Co1 Cu1 In2 Se5 [P1, no. 1] by r²SCAN+rVV10 (remark: the magnetic order is undecided) → total magnetic moment per atom 0.0 μB/atom
Nb1 Sr1 [P2_1/c, no. 14] by r2SCAN meta-GGA (remark: the magnetic order is undecided) → total magnetic moment per atom 0.0 μB/atom
Cu3 Ni1 O6 [P2_1/m, no. 11] by r²SCAN+U (remark: the magnetic order is undecided) → total magnetic moment per atom 0.0 μB/atom
Bi1 Si3 Sn3 [P3, no. 143] by r2SCAN meta-GGA → total magnetic moment per atom 0.0 μB/atom
In1 Pd2 Si1 [P2_1/m, no. 11] by r2SCAN meta-GGA → total magnetic moment per atom 0.0 μB/atom
NaSr5Ni5O15 [P1] by r²SCAN+U → total magnetic moment per atom 0.0 μB/atom
Al2 Hf1 Nd1 [R3m, no. 160] by r2SCAN meta-GGA (remark: 4f moments left out) → total magnetic moment per atom 0.0 μB/atom
Al1 O3 Rh1 [P6_3/mmc, no. 194] by r2SCAN meta-GGA → total magnetic moment per atom 0.0 μB/atom
As1 Cr1 Se4 Zr2 [P3m1, no. 156] by r²SCAN+rVV10 (remark: the magnetic order is undecided) → total magnetic moment per atom 0.4 μB/atom
C3 Mn2 V2 [R-3m, no. 166] by r2SCAN meta-GGA → total magnetic moment per atom 0.0 μB/atom
Mg1 O6 V2 [Cmce, no. 64] by r²SCAN+rVV10 → total magnetic moment per atom 0.0 μB/atom
Co1 Ga6 O1 [P-1, no. 2] by r2SCAN meta-GGA → total magnetic moment per atom 0.0 μB/atom
Mg3 Se5 Ti1 [C2/m, no. 12] by r²SCAN+rVV10 → total magnetic moment per atom 0.0 μB/atom
Cu2 S7 W1 [P2_1, no. 4] by r²SCAN+D4 → total magnetic moment per atom 0.0 μB/atom
VCr2CoAs3 [C2/m] by r²SCAN+rVV10 (remark: the magnetic order is undecided) → total magnetic moment per atom 0.3 μB/atom
O5 Ta1 Y2 [Cm, no. 8] by r2SCAN meta-GGA → total magnetic moment per atom 0.0 μB/atom